r2SCAN+SOC predicts that Hf₂ZrTaTi₈ (C2/m, #12) (remark: doubtful: it includes the strain energy of another functional's geometry) has an E_form of 0.0 eV per atom.

WC gives Ba2Au (P-3m1) a frequency of the lowest Γ-point optical mode (negative values denote imaginary frequencies) of 69.54 1/cm.

DFT-r2SCAN gives LuCN₂F (Cmcm, #63) (on the lattice of LaCN2F) an avg. NN distance r_NN of 1.687 Å and a mean distance between the lutetium site and the 9 closest atoms of 2.615 Å.

vdW-DF-cx gives ScGeSb (P4/nmm, #129) a volume per atom of 21 A^3/atom.